Computed values

amorphous In-Ga mixed oxide with a molar In-to-Ga ratio of 1:5, O atom (bonded to 3 Ga; 2.94 Å from the defect) at an O vacancy (charge 0; the missing O was bonded to 1 In and 2 Ga; nearest metals Ga at 1.6 Å, Ga at 2.1 Å, In at 2.2 Å, Ga at 3.0 Å and Ga at 3.3 Å) by HSE06 on r2SCAN geometries (remark: such values missed their lab check; a learned potential made the glass) -> C_Q(¹⁷O) 5.35 MHz
GaN(10-10), with one NH2 on each top Ga and one H on each top N, C atom (in CO; bonded to O, and to N and Ga of the surface) of reacted CO (turned into CH2NO (with NH2 from the slab, on Ga)), coverage 1.01 per nm² by r2SCAN ΔSCF on r2SCAN+rVV10 geometries (remark: not checked against measurements; other products may be lower) -> C 1s BE shift, initial-state part (reference: C bonded to O in gas-phase CO) -0.98 eV
a bilayer of GaSe-type GaInSe2 (Se-Ga-In-Se from the bottom) in AbbA BaaB stacking, sites lettered from the bottom, anions in capitals by rev-vdW-DF2 (remark: not checked against measurements) -> calculated energy band gap 0.9 eV
perovskite BaTiO3 with 4 Na for Ba and 4 Ta for Ti in 8 formula units, one quasi-random cell, stress-free, space group Cc, pseudocubic axes a ≤ b ≤ c, single domain at 0 K and fixed strain by DFT-LDA (remark: the same calculation in r2SCAN+rVV10 missed its lab check; seems to include a switch that may be irreversible; the cell is polar, so this may be a frozen ferroelectric's response) -> secant permittivity along a between ±1 MV/cm 192, induced dipole moment per unit volume along a at 1 MV/cm (stiffer bias polarity) 9.67 μC/cm², dielectric energy density under 1 MV/cm applied in the less polarizable sense along a 4.53 J/cm³, P(1 MV/cm) − P(0) along a in the softer sense 24.08 μC/cm², ESD at 1 MV/cm along a (softer bias polarity) 8.19 J/cm³
reaction W((CH3)3CN)2(N(CH3)2)2(g) + 2 (CH3)2NNH2(g) → W(s) + 4 HN(CH3)2(g) + 3 CH3NCH2(g) + CH3CN(g) by optB88-vdW//rev-vdW-DF2 (remark: this method missed its lab check, putting depositions too far uphill) -> reaction energy from total electronic energies 3.53 eV, Gibbs free energy change at 200 °C for gaseous reactants and products each at 1 bar -0.83 eV, Gibbs free energy change at 300 °C for gaseous reactants and products each at 1 bar -1.65 eV, Gibbs free energy change at 400 °C for gaseous reactants and products each at 1 bar -2.47 eV
amorphous indium gallium zinc oxide with an atomic ratio of In:Ga:Zn = 1:3:6, O atom (bonded to 1 Ga and 2 Zn at 1.81 to 1.97 Å) (the higher in coupling of 2 such), defect-free, melt-quenched sample 8 by HSE06 on r2SCAN geometries (remark: such values missed their lab check; a learned potential made the glass) -> C_Q(¹⁷O) 4.77 MHz
amorphous indium gallium zinc oxide with an atomic ratio of In:Ga:Zn = 1:2:1, O atom (bonded to 1 In and 2 Ga; 2.59 Å from the defect) at interstitial H (charge -1; as H on metal; nearest metals Ga at 1.6 Å, Ga at 1.8 Å, Ga at 2.8 Å, In at 3.0 Å and Ga at 3.2 Å) by r2SCAN meta-GGA (remark: such values missed their lab check; a learned potential made the glass; usually not the lowest form at this charge) -> C_Q(¹⁷O) 3.94 MHz, quadrupolar asymmetry parameter ηQ 0.52
hydrogen-passivated Ge(100)-2×1 surface with a single H on every dimer atom, N atom (in C6H18N3Sn; bonded to 2 C and Sn; one of 3 alike) of the adsorbed product of the step Ge-H* + Sn(NMe2)4 → Ge-Sn(NMe2)3* + HNMe2, areal coverage of 0.78 per square nanometer by HSE06 ΔSCF on r2SCAN+rVV10 geometries (remark: its lab check passed, but had no case like this; the product may have lower forms) -> N 1s binding energy (referenced to the vacuum level of the adsorbate-free surface, calibrated to one measured line) 402.16 eV
C2 on Al/Co-terminated CoAl(110) with 3.3 preadsorbed I atoms/nm², surface cell area 0.91 nm² by optB88-vdW//rev-vdW-DF2 (remark: the same calculation in rev-vdW-DF2 missed its lab check on clean surfaces) -> E_form using CH4 gas and H2 gas as references 3.30 eV
argutite (GeO2), vacancy-assisted diffusion of substitutional Hf on Ge sites, path: the lowest for long-range travel along one line, charge -4 by DFT (PBEsol) (remark: a rival form or path lies close; not checked against measurements) -> lowest principal component of the activation elastic dipole tensor, transition state minus the orientation average of the ground state (positive if the crystal expands) -9.8 eV, intermediate principal component of the activation elastic dipole, saddle point minus orientation-averaged ground state (positive if it expands the crystal) -2.7 eV, highest principal value of the activation elastic dipole tensor (saddle point minus orientation-averaged ground state, positive for expansion) 21.9 eV
NiSi2 [Fm-3m], Sc substituting for Ni by PBEsol on r2SCAN geometries (remark: not checked against measurements) -> dissolution energy of Sc with elemental bulk Sc and Ni as reference states 3.25 eV
the reaction Rh(EtCp)(cod)* → Rh(cyclo[C(CHCH3)CHCHCHCH])(cod)* + H* on Rh(211), cod: 1,5-cyclooctadiene by optB88-vdW//rev-vdW-DF2 (remark: this method puts whole depositions too far uphill; an adsorbate's ring lies on the surface, and has nearly left its metal; a bond is so stretched that an adsorbate may be little more than its pieces) -> ΔE of reaction with adsorbates at infinite separation -1.07 eV
zinc-blende-type GaN alloyed with Sr and Sn at cation fractions of 4.17% and 4.17%, respectively, stress-free, Ga44Sr2Sn2N48 SQS supercell, one configuration by r2SCAN meta-GGA (remark: the same calculation in HSE06 missed its lab check) -> calculated energy band gap (counting any defect levels) 1.1 eV
MgO [Fm-3m], Re on Mg's site, net spin 3 μB at charge +2 and 2 μB at charge +1 by HISS -> ΔQ (+2/+1) 1.07 amu^½ Å, largest shift in atomic position between the relaxed +2 and +1 charge states 0.10 Å
monoclinic ZrO2, interstitial C, net spin moment: 0 μB for charge +4, 1 μB for charge +3, metastable defect configuration for charge +4 by DD-r2SCAN (remark: one charge is never the lowest (negative U); other motions may carry the capture; such barriers missed their lab check, and real ones can be far lower) -> ΔEb for e⁻ capture (Marcus), initial charge state +4 0.08 eV
H interstitial near the o-Hf0.5Zr0.5O2(100)/a-Al2O3 interface, depth of 2.1 Å in amorphous Al2O3 from interface 2, 1 O neighbor(s) in charge state +1, 1 Al neighbor(s) in charge state -1 by HISS (remark: one site in one model; the same calculation in HSE06 missed its lab check) -> effective correlation energy U_eff at charge state 0 -3.61 eV
gaseous SeMe(NiPr2)⁺, doublet, cation of: (diisopropylamido)(methyl)selenium by ωB97X-D3(BJ) (remark: the ion is at best metastable) -> net Hirshfeld charge on the Se atom 0.37 e, Hirshfeld (stockholder) charge of the coordinated methyl group 0.16 e, ligand charge (Hirshfeld), diisopropylamido 0.47 e, Hirshfeld spin density on Se 0.41, Hirshfeld spin population on the methyl ligand 0.03, Hirshfeld spin population of the diisopropylamide ligand 0.56
reaction Ir(EtCp)(cod)* → Ir(EtCp)* + cod* on Ir(111) precovered with 3.7 NH per nm², 1.61 nm² cell, cod: 1,5-cyclooctadiene by r2SCAN+rVV10//rev-vdW-DF2 (remark: the same calculation in rev-vdW-DF2 missed its lab check on clean surfaces' barriers; the layer has a lower arrangement that the search missed; the search may have missed a lower arrangement of the layer; only an estimate, as no saddle converged; DFT didn't follow the whole path) -> forward activation barrier from the adsorbed reactant 2.05 eV, ETS relative to the gas-phase reactant 0.65 eV
NbN [Fm-3m], under a constant hydrostatic pressure of 8 GPa, in tension along [111], other stresses relaxed, stress and strain counted from the hydrostatic state by r2SCAN meta-GGA (remark: in r2SCAN the structure is unstable, or nearly so, even before it's strained) -> tensile Cauchy stress σ at a strain of 40% 101.2 GPa, tensile Cauchy stress σ at a strain of 42.5% 105.4 GPa, tensile Cauchy stress σ at a strain of 45% 108.3 GPa, tensile Cauchy stress σ at a strain of 47.5% 110.1 GPa, tensile Cauchy stress σ at a strain of 50% 111.1 GPa, tensile Cauchy stress σ at a strain of 52.5% 111.5 GPa
a-SiC:H with 42 at.% H (modeled as Si40C44H60), reaction Si-Si + CH3OH → Si-OCH3 + H-Si of one molecule with one Si-Si bond, one 2.39 Å Si–Si bond picked for a low transition state, attacked Si bonded to 2 C and 2 Si, leaving Si bonded to 1 H, 2 C and 1 Si at 98°, 116° and 116° to the bond by PBE0-D3(BJ) on r2SCAN+rVV10 geometries (remark: not checked against measurements; the glass is a bond-switching model) -> insertion energy of the intact molecule from the gas phase to a site beside the bond in the empty glass 0.11 eV
the reaction CH2OH* → HCHO* + H* on Si-terminated HfSi(210) (axes b < c < a) by RPBE//rev-vdW-DF2 -> forward activation barrier from the adsorbed reactant 0.74 eV
Si, defect pair of substitutional S and substitutional Pt, charge 0, spin 1, about C3v symmetry, nucleus: Pt with 3 Si at 2.32 to 2.33 Å and 1 S at 2.42 Å, part of the defect and with the most spin by r2SCAN on HSE06 geometries (remark: transition-metal guests' couplings missed their lab check; the ground state is unsure; sensitive to the k-mesh; much of the isotropic part may be the PAW potential's error; rough, as it's sensitive to the k-mesh; the orbital term is left out, and may be large; in a test radical the isotropic part was over 25% off the all-electron value) -> average of the three principal values of the ¹⁹⁵Pt hyperfine tensor -394 MHz
α-SnO [P4/nmm], defect pair of interstitial H and Na substituting for Sn, charge 0, C1 symmetry, local vibrational mode: the 2nd highest of 3, a bend or wag of H across its bond to O by RPBE at r2SCAN's lattice -> harm. freq. 885 cm^-1
orthorhombic antipolar ZrO2 (space group No. 61, Pbca) containing magnesium on 6.25% of its cation sites and charge-balancing oxygen vacancies on 3.12% of its O sites, epitaxially strained to the (111) plane of the polar phase at 0% biaxial strain, in its own lowest-energy orientation, single Zr30Mg2O62 SQS by r2SCAN meta-GGA (remark: not checked against measurements) -> smallest of the three pseudocubic lattice parameters 5.063 Å, second-longest pseudocubic lattice parameter 5.128 Å, length of the longest pseudocubic cell edge 5.251 Å